Zr<sub>6</sub>C<sub>5</sub> (#12); PET-OMAD-S (machine-learned potential); incompressibility: 161 GPa
VZr<sub>2</sub>C<sub>3</sub> (#123); PET-OMat-S (machine-learned potential); incompressibility: 225 GPa